Calculated properties

Crystal	Case	Method	Remark	log10 of the Mo(110)/TiO₂ uptake rate ratio at 150 °C	log10 of the Mo(110)/TiO₂ uptake rate ratio at 250 °C	log10 of the Mo(110)/TiO₂ uptake rate ratio at 350 °C
bare Mo(110) surface relative to amorphous TiO₂ with 4.1 OH nm⁻²	initial uptake of TiCl4 with no inhibitor, under 10 Pa of precursor	transition-state theory on rev-vdW-DF2//r²SCAN+rVV10 (no better than guessing on published processes)	this method missed its lab check on sticking probabilities; first steps on ideal surfaces, not a film's selectivity; one patch of a glass that a learned potential made; this approach missed its lab check on selectivity; uptake on Mo(110) may be too high; uptake on TiO2 may be too high	0.0	0.0	0.0